DFT results

When Cd2Si2SbP3 (C2, #5) is calculated with r2SCAN+rVV10, the magnetic moment is 0.00 μB per atom.
When Sc3AlN2 (P63/mmc) is calculated with GGA-PBEsol, the magnetic moment is 0.00 μB per atom.
When CuIn7Si4F24 (P-43m, #215) is calculated with PBE0, the magnetic moment is 0.00 μB per atom.
When Sc23WSe24S24 (P1, #1) is calculated with r²SCAN, the magnetic moment is 0.00 μB per atom.
We ran r2SCAN+rVV10 on epsilon-indium monoselenide (P-6m2, #187) and found that its magnetic moment is 0.00 μB per atom.
When Co2AuTe4 (C2/m, #12) is calculated with r2SCAN+rVV10, the magnetic moment is 0.00 μB per atom.
We ran HSE on Ca2MoO5 (C2) and found that its magnetic moment is 0.00 μB per atom.
We ran HSE on TiSnO4 (P2/c) and found that its magnetic moment is 0.00 μB per atom.
We ran r²SCAN on Y5Al3C4 (C2/m, #12) and found that its magnetic moment is 0.00 μB per atom.
When La4PtCu3 (Pm) is calculated with r²SCAN, the magnetic moment is 0.00 μB per atom.
We ran r²SCAN on Ba2Pd3In5 (Ibam, #72) and found that its magnetic moment is 0.00 μB per atom.
We ran r²SCAN on AuSi31 (Cm, #8) and found that its magnetic moment is 0.00 μB per atom.
When LaAgZnAs2 (P3m1, #156) is calculated with r2SCAN+rVV10, the magnetic moment is 0.00 μB per atom.
When Y2OBr2 (P-3m1, #164) is calculated with r2SCAN+rVV10, the magnetic moment is 0.00 μB per atom.
We ran r²SCAN on NaAg2CuTe2 (R3m) and found that its magnetic moment is 0.00 μB per atom.
When Tb3Au3Ga8 (Immm) is calculated with r²SCAN (remark: 4f moments left out), the magnetic moment is 0.00 μB per atom.